First-principles data

1. hexagonal BN, carbon-magnesium pair (C<sub>N</sub>–Mg<sub>B</sub>), at the measured lattice, charge +1, spin 1/2, about Cs symmetry, nucleus: N with 3 B at 1.44 to 1.45 Å, 2.45 Å from the atom with the most spin, mean of 2 alike, the lower in isotropic coupling's size of 2 such: DD-PBE0 on HSE06 geometries isotropic hyperfine parameter A<sub>iso</sub> of ¹⁴N 6.02 MHz, dipolar hyperfine coupling T of ¹⁴N (A∥ = A<sub>iso</sub> + 2T) 1.84 MHz, ¹⁴N NQCC -0.16 MHz, Voronoi atomic spin population ρ 0.028 electrons
2. 2H-AlN, germanium-yttrium pair (Ge<sub>Al</sub>–Y<sub>Al</sub>), charge 0, spin 1/2, about C1 symmetry, nucleus: N with 3 Al at 1.87 to 1.92 Å and 1 Ge at 1.95 Å, 1.95 Å from the atom with the most spin: PBEsol on HSE06 geometries (remark: this charge is never the stable one) isotropic hyperfine parameter A<sub>iso</sub> of ¹⁴N 63.5 MHz, dipolar hyperfine coupling T of ¹⁴N (A∥ = A<sub>iso</sub> + 2T) 5.07 MHz, ¹⁴N NQCC 1.60 MHz, Voronoi atomic spin population ρ 0.120 electrons
3. wurtzite GaN, rhodium replacing gallium, charge 0, spin 1, about C3v symmetry, nucleus: N with 3 Ga at 1.92 to 1.95 Å and 1 Rh at 2.07 Å, 2.07 Å from the atom with the most spin, mean of 3 alike: PBEsol on HSE06 geometries isotropic hyperfine parameter A<sub>iso</sub> of ¹⁴N 10.4 MHz, dipolar hyperfine coupling T of ¹⁴N (A∥ = A<sub>iso</sub> + 2T) 3.34 MHz, ¹⁴N NQCC 0.52 MHz, Voronoi atomic spin population ρ 0.194 electrons